Simulation summary

rocksalt samarium monosulfide [Fm-3m], 4f in valence by r2SCAN+rVV10 -> μ$_{spin}$(Sm) 5.66 μ_B
rocksalt samarium monotelluride, 4f in valence by DFT (PBEsol) -> μ$_{spin}$(Sm) 5.73 μ_B